WC predicts that zinc-blende Si0.5Sn0.5 has a calculated bandgap energy of 0.43 eV.
HSE06@PBE gives Cd3Mg3S5Se (space group #156) a calculated minimum direct energy gap of 2.645 eV.